HISS gives Cu2InAlTe4 [I-42m] a calculated band gap of 1.5 eV.
HSEsol gives a (010)-oriented surface of Au₄CuGa₂ [Pbam, No. 55] (12.0 Å film) a calculated band gap of 0.0 eV.